Simulation summary

When alpha-ZrPt is calculated with SG4, the density of electronic states g(E) within roughly 0.4 eV on either side of the Fermi level is 0.527 states/eV per atom.
When Cr2TiTe4 (chromium titanium telluride) (space group C2/m, No. 12) is calculated with GGA-PBEsol, the density of electronic states g(E) within roughly 0.4 eV on either side of the Fermi level is 0.630 states/eV per atom, the spin polarisation of the electronic states near the Fermi level is 28.89 % and the largest atomic spin magnetic moment is 3.029 μ_B.
We ran WC on TaNbMn2Ni4 (space group P4/mmm) (1 + 1 superlattice) and found that its density of electronic states g(E) within roughly 0.4 eV on either side of the Fermi level is 0.801 states/eV per atom, its spin polarisation of the electronic states near the Fermi level is -28.42 % and its largest atomic spin magnetic moment is 2.337 μ_B.
We ran r²SCAN on W2Rh4CuNi intermetallic (space group P4/mmm, No. 123) (periodic 1/1 multilayer) and found that its density of electronic states g(E) within roughly 0.4 eV on either side of the Fermi level is 0.649 states/eV per atom.
When Ba3PtAu8 intermetallic (space group R-3m, No. 166) is calculated with HSE06, the density of electronic states g(E) within roughly 0.4 eV on either side of the Fermi level is 0.382 states/eV per atom.
We ran r²SCAN on V2Cr2GaSnC2 (space group P-3m1, No. 164) (periodic 2/2 multilayer) and found that its density of electronic states g(E) within roughly 0.4 eV on either side of the Fermi level is 0.665 states/eV per atom, its spin polarisation of the electronic states near the Fermi level is 25.45 % and its largest atomic spin magnetic moment is 2.667 μ_B.
We ran HSE06 on InSn intermetallic (space group P-6m2, No. 187) (periodic 1/1 multilayer) and found that its density of electronic states g(E) within roughly 0.4 eV on either side of the Fermi level is 0.464 states/eV per atom.
When PbTiS3 (lead titanium sulfide) (space group Pm-3m, No. 221) is calculated with TM, the density of electronic states g(E) within roughly 0.4 eV on either side of the Fermi level is 0.275 states/eV per atom.
When CoRhIn4 intermetallic (space group Pmmm, No. 47) (periodic 1/1 multilayer) is calculated with WC, the density of electronic states g(E) within roughly 0.4 eV on either side of the Fermi level is 0.599 states/eV per atom.
When Y2CdAg intermetallic (space group Fm-3m, No. 225) is calculated with LDA (VWN), the density of electronic states g(E) within roughly 0.4 eV on either side of the Fermi level is 1.005 states/eV per atom.
When PdTeSe (space group P3m1, No. 156) (periodic 1/1 multilayer) is calculated with r²SCAN+D3(BJ), the density of electronic states g(E) within roughly 0.4 eV on either side of the Fermi level is 0.416 states/eV per atom, the G_VRH is 20.09 GPa, the E_Hill is 54.80 GPa, the VRH Poisson's ratio is 0.363, the polycrystalline P-wave velocity is 3.439 km s⁻¹ and the speed of sound (shear waves, polycrystal) is 1.593 km s⁻¹.
When SrGeN (space group P4/nmm, No. 129) is calculated with rSCAN, the density of electronic states g(E) within roughly 0.4 eV on either side of the Fermi level is 0.186 states/eV per atom.